ωB97X-D3(BJ) gives the gas-phase ligand exchange GaF3 + SnCl4 → GaClF2 + SnCl3F a Ga-Cl distance (new bond in the first product) of 2.09 Å, a Ga-Cl Mayer bond order (new bond in the first product) of 1.22, a Hirshfeld charge on the Ga in the first product of 0.72 e, a Sn-F distance (new bond in the second product) of 1.89 Å, a Sn-F Mayer bond order (new bond in the second product) of 0.87 and a Hirshfeld charge on the Sn in the second product of 0.65 e.